[PET-MAD-S 1.6 (machine-learned potential)] HfTa₅N₆ [P3̄m1, no. 164], substitutional P on the N site (site 3 of 3), site fraction 1/24: substitution energy = 2.2 eV
[PBEsol] Sc₈RuPtPd₄Zn₂ [C2/m, no. 12]: computed band gap = 0.0 eV
[MS2] MgGeSbAs [I212121]: volume = 28 Å³ per atom
[r2SCAN] Ti₂NbPd(110) surface [P4/mmm, no. 123], 4.5 Å slab: surface energy = 2.1 J/m²
[PBEsol] Ti₄InSiC₂ [P6̄m2, no. 187], substitutional Ge on the C site, site fraction 1/8: substitution energy = 3.6 eV
[r2SCAN] Sr₃PtAl₂InSn₂ [Amm2, no. 38]: volume = 26 Å³ per atom
[LDA] CaCo₂P₂(100) surface [P4/nmm, no. 129], 7.7 Å slab (remark: doubtful: it includes the strain energy of another functional's geometry): surface energy = 1.7 J/m²
[PET-OMat-S (machine-learned potential)] Ru₃Co₂Cu [Amm2, no. 38]: shear modulus (Hill average) = 98.79 GPa, Young's modulus (Hill average) = 254.0 GPa, Poisson's ratio (Hill average) = 0.286, longitudinal speed of sound in a polycrystal = 5.552 km/s, transverse speed of sound in a polycrystal = 3.042 km/s, elastic Debye temperature = 434.4 K
[HSE06] BaMnN₃ [Cmcm, no. 63] (remark: doubtful: it includes the strain energy of another functional's geometry): formation energy = -0.1 eV per atom
[PBEsol] Co₂Ni₃Cu₂(100) surface [I4mm, no. 107], 3.7 Å slab: magnetic moment = 0.8 μB per atom
[PBEsol] Ti2CSi [P63/mmc], Ga substituting for Si, 1 in 8: density of states within about 0.4 eV of the Fermi level = 0.365 states/eV per atom
[HSE06] ScIn₃N₄ [R3m, no. 160]: computed widest gap near the Fermi level = 1.316 eV, computed gap between filled and empty levels = 1.316 eV
[HSE06] kyanite (Al₂SiO₅) [P1̄, no. 2], substitutional Mn on the Al site (site 4 of 4), site fraction 1/8: lattice constant a = 5.634 Å, lattice constant b = 7.199 Å, lattice constant c = 7.874 Å, mean distance from the doped site to its 6 nearest neighbours = 1.992 Å, change in volume per atom = 1.982 %
[r2SCAN+SOC] Hf₃CrAl₃Ge₂ [P31m, no. 157], neutral missing Al atom, 27-atom host supercell: density of states within about 0.4 eV of the Fermi level = 0.494 states/eV per atom, net spin moment of the cell = 4.45 μB, largest spin moment on one atom = 2.326 μB, largest orbital moment on one atom, in size = 0.021 μB
[r2SCAN] Pt2NiZn [I4/mmm], Au substituting for Pt, 1 in 16: lattice constant a = 3.937 Å, lattice constant c = 7.100 Å, mean distance from the doped site to its 12 nearest neighbours = 2.718 Å, change in volume per atom = 0.627 %
[HSE06] Ir₅Co₄(110) surface [I4/mmm, no. 139], 11.0 Å slab (remark: not the ground state): density of states within about 0.2 eV of the Fermi level = 0.509 states/eV per atom, spin polarisation near the Fermi level = 18.48 %, largest spin moment on one atom = 2.443 μB
[PBEsol] La₂Pt₃GaSi₄ [P4̄m2, no. 115], neutral missing Si atom (site 2 of 3), 30-atom host supercell: density of states within about 0.4 eV of the Fermi level = 0.389 states/eV per atom
[PET-OMat-S (machine-learned potential)] Ta3Nb8 [C2/m], (001) surface, 18.6 Å film: surface energy = 2.3 J/m²
[r2SCAN+SOC] Mo₃Al₈ [C2/m, no. 12], substitutional W on the Mo site (11-fold site), site fraction 1/9: substitution energy = 0.7 eV
[PBEsol+D3] Zn₄SnPbGe₂As₈ [C2, no. 5]: formation energy = -0.1 eV per atom
[r2SCAN+SOC] AuCu₂In₄(100) surface [C2/m, no. 12], 10.7 Å slab (remark: doubtful): density of states within about 0.2 eV of the Fermi level = 0.419 states/eV per atom
[r2SCAN] CaHgBr₂ [R3̄m, no. 166]: elastic constant C13 = 3.61 GPa, elastic constant C33 = 9.86 GPa, elastic constant C44 = 2.49 GPa, Poisson's ratio (Hill average) = 0.257, longitudinal speed of sound in a polycrystal = 1.849 km/s, transverse speed of sound in a polycrystal = 1.058 km/s
[PBEsol] HfTi2Se [Cmcm], (110) surface, 9.9 Å film: density of states within about 0.2 eV of the Fermi level = 0.824 states/eV per atom
[PBEsol] SnSi₃ [Pm, no. 6], neutral missing Si atom (site 9 of 9), in the silicon-rich limit, using a cell of 24 atoms: formation energy = 0.7 eV